C20H24CoN14O4 (space group P-1)
functional: r²SCAN+rVV10
elastic constant C44: 4.7 GPa
elastic constant C55: 23.0 GPa
elastic constant C66: 4.0 GPa
elastic constant C14: 2.1 GPa
elastic constant C15: 9.7 GPa
elastic constant C16: -1.6 GPa

FeNaP2O7-II
functional: r²SCAN+U
energy offset ΔE to the next same-spin valence band: 0.01 eV

NbRhBaO6 (space group C2)
functional: r²SCAN
largest spin magnetic moment in an atom-centered sphere: 0.86 μ_B

RbK2InCl6 (space group R3)
functional: r²SCAN+rVV10
volume per atom: 32 A^3/atom

C5H6ClN3 (space group P21/c)
functional: r²SCAN+rVV10
electron effective mass along the b axis: 2.9 m_0
conduction-band effective mass at 5° from the c axis: 7.5 m_0
effective electron mass at 5° to the a* axis: 27 m_0

ScY2LaSb4 (space group P2/m)
functional: r²SCAN+rVV10
heat of formation: -1.3 eV/atom

KBrF4 (space group I4/mcm)
functional: r²SCAN
pressure derivative of the band gap: -3.8 meV/GPa
calculated volume deformation potential of the band gap a_V: 0.09 eV
calculated direct-gap volume deformation potential a_V: -0.11 eV
bulk modulus: 24.4 GPa

Al2CuIr2CoTi2 (space group P-4m2)
functional: r²SCAN
bulk modulus: 200 GPa

Tb2CuS2O14Te2 (space group P-1)
functional: r²SCAN
B/G ratio: 1.65
longitudinal elastic wave velocity (v_l): 4.43 km s⁻¹
transverse wave speed c_T: 2.57 km s⁻¹
average sound velocity: 2.85 km s⁻¹
Debye temperature (Θ_D): 357 K
κ_ph,min: 0.94 W/m·K

Bi4Ag3La3 (space group I-43d)
functional: r²SCAN+rVV10
minimum Ag–Bi interatomic distance: 2.90 Å
minimum La–Ag interatomic distance: 3.17 Å

BaVOF4 (space group Pca21)
functional: HSE
calculated band gap: 3.1 eV

PtRh3Nb2 (space group Cmmm)
functional: r²SCAN
reflectance (λ = 450 nm): 60 %
reflectance (λ = 550 nm): 62 %
reflectance (λ = 633 nm): 63 %
reflectance (λ = 650 nm): 63 %

Yb2CaO4 (space group Pnma)
functional: r²SCAN
bulk modulus: 120 GPa

AgY8Ge5 (space group I-4)
functional: r²SCAN
elastic shear modulus: 31.8 GPa
Young's modulus of elasticity: 82.7 GPa
Poisson's ratio: 0.30
density ρ: 5.63 g/cc
bulk modulus: 69.5 GPa
universal anisotropy index (5G_V/G_R + K_V/K_R − 6): 1.3

Y3MgIn (space group Cmcm)
functional: r²SCAN
number of electrons outside the atoms per formula unit: 0.28

Zn2NiSc (space group Cmcm)
functional: r²SCAN
occupation n_3d per Sc atom: 2.1
occupied Sc 3d band centre relative to E_F: -2.07 eV
occupation n_3d per Ni atom: 9.0
occupied Ni 3d band centre relative to E_F: -1.95 eV
occupation n_3d per Zn atom: 10
occupied Zn 3d band centre relative to E_F: -7.36 eV